{"compound": "wurtzite GaN with 4.17% B on the cation sublattice", "system": "(0001) film, 0% epitaxial strain, one Ga46B2N48 SQS supercell, single-domain state", "method": "r2SCAN+rVV10", "remark": "not checked against measurements", "33 component of the piezoelectric stress tensor e [C m⁻²]": 0.74, "31 component of the piezoelectric stress tensor e [C m⁻²]": -0.42, "15 component of the piezoelectric stress tensor e [C m⁻²]": -0.28, "e31,eff of a substrate-clamped thin film [C m⁻²]": -0.60}
{"compound": "polar orthorhombic (Pca21) ZrO2 with Dy on 18.8% of the cation sites and compensating vacancies on 4.69% of the O sites", "system": "0 GPa, Zr26Dy6O61 quasirandom supercell, single configuration, single domain, 1-axis on the long axis, 3-axis on the polarization vector as defined from cubic fluorite", "method": "HSE", "remark": "not checked against measurements; the polar phase is strongly distorted; a more distorted form of the stress-free polar phase is lower", "33 component of the piezoelectric stress tensor e [C m⁻²]": -0.03, "31 component of the piezoelectric stress tensor e [C m⁻²]": 0.16, "32 component of the piezoelectric stress tensor e [C m⁻²]": -0.31, "15 component of the piezoelectric stress tensor e [C m⁻²]": 0.16, "24 component of the piezoelectric stress tensor e [C m⁻²]": 0.73}
{"compound": "ZrO2:(Sc,Ta) in the polar Pca2₁ phase, on 6.25% and 6.25% of cation sites respectively", "system": "0 GPa, Zr28Sc2Ta2O64 quasirandom supercell, single configuration, single domain, 1-axis on the long axis, 3-axis on the polarization vector as defined from cubic fluorite", "method": "HSE", "remark": "not checked against measurements", "33 component of the piezoelectric stress tensor e [C m⁻²]": -1.43, "31 component of the piezoelectric stress tensor e [C m⁻²]": -2.24, "32 component of the piezoelectric stress tensor e [C m⁻²]": -1.81, "15 component of the piezoelectric stress tensor e [C m⁻²]": -0.37, "24 component of the piezoelectric stress tensor e [C m⁻²]": 0.64}
{"compound": "wurtzite Al0.67Sc0.33N with La on 8.33% of the cation sites", "system": "(0001) film at +3% biaxial strain, one quasi-random Al28Sc16La4N48 cell, single domain", "method": "GGA-PBEsol", "remark": "not checked against measurements", "33 component of the piezoelectric stress tensor e [C m⁻²]": 3.41, "31 component of the piezoelectric stress tensor e [C m⁻²]": -0.72, "15 component of the piezoelectric stress tensor e [C m⁻²]": -0.24, "e31,eff of a substrate-clamped thin film [C m⁻²]": -3.57}
{"compound": "Mg and Ti co-doped wurtzite GaN (16.7% and 16.7% of cation sites, respectively)", "system": "(0001) film, -2% epitaxial strain, one Ga32Mg8Ti8N48 SQS supercell, single-domain state", "method": "r2SCAN+rVV10", "remark": "not checked against measurements", "33 component of the piezoelectric stress tensor e [C m⁻²]": 0.74, "31 component of the piezoelectric stress tensor e [C m⁻²]": -0.59, "15 component of the piezoelectric stress tensor e [C m⁻²]": -0.35, "e31,eff of a substrate-clamped thin film [C m⁻²]": -0.84}
{"compound": "P6_3mc ZnO", "system": "ε_biax = -2%, (0001) film, single ferroelectric domain", "method": "r²SCAN", "remark": "not checked against measurements", "33 component of the piezoelectric stress tensor e [C m⁻²]": 1.04, "31 component of the piezoelectric stress tensor e [C m⁻²]": -0.79, "15 component of the piezoelectric stress tensor e [C m⁻²]": -0.59, "e31,eff of a substrate-clamped thin film [C m⁻²]": -1.28}
{"compound": "Zn and Si co-doped wurtzite AlN (8.33% and 8.33% of cation sites, respectively)", "system": "(0001) film, +3% epitaxial strain, one Al40Zn4Si4N48 SQS supercell, single-domain state", "method": "r2SCAN+rVV10", "remark": "not checked against measurements", "33 component of the piezoelectric stress tensor e [C m⁻²]": 2.03, "31 component of the piezoelectric stress tensor e [C m⁻²]": -0.39, "15 component of the piezoelectric stress tensor e [C m⁻²]": -0.12, "e31,eff of a substrate-clamped thin film [C m⁻²]": -1.10}
{"compound": "polar orthorhombic (Pca21) HfO2 with Al on 6.25% of the cation sites and Nb on 6.25% of the cation sites", "system": "(001) film at -2% biaxial strain, one quasi-random Hf28Al2Nb2O64 cell, single domain, axis 1 the long one and 3 along the polarization as counted from fluorite", "method": "r²SCAN", "remark": "not checked against measurements", "33 component of the piezoelectric stress tensor e [C m⁻²]": -0.66, "31 component of the piezoelectric stress tensor e [C m⁻²]": -1.51, "32 component of the piezoelectric stress tensor e [C m⁻²]": -1.57, "15 component of the piezoelectric stress tensor e [C m⁻²]": -0.23, "24 component of the piezoelectric stress tensor e [C m⁻²]": 0.68}